DFT (PBEsol) predicts that cubic perovskite CsCdBr3 (Pm-3m) (remark: doubtful) has a harmonic mean of the directional hole effective masses of 0.462 m₀.
DFT (PBE) gives LaNO4 (I4_1/amd, no. 141) (remark: doubtful) a harmonic mean of the directional hole effective masses of 4.088 m₀.
GLLB-SC predicts that a sheet of HfNCl (Pmmn) (2 layers) has a harmonic mean of the directional hole effective masses of 0.407 m₀.
DFT-LDA predicts that Y3BiCl12 (Im-3m, no. 229) (remark: doubtful) has a harmonic mean of the directional hole effective masses of 1.709 m₀.
DFT (PBE) gives ZnCd3Se2STe (Pm, no. 6) (remark: doubtful) a harmonic mean of the directional hole effective masses of 0.529 m₀.
PBE+D3(BJ) predicts that an isolated sheet of HfSSe (C2/m, no. 12) (3 layers thick) has a harmonic mean of the directional hole effective masses of 0.211 m₀.
AM05 gives InGa2Al2Sb2As3 (Cm, no. 8) (remark: doubtful: the gap is so narrow that the bands may be inverted) a harmonic mean of the directional hole effective masses of 0.053 m₀.
vdW-DF-cx predicts that LiLa2TaO6 (P21/c) (remark: doubtful) has a harmonic mean of the directional hole effective masses of 2.259 m₀.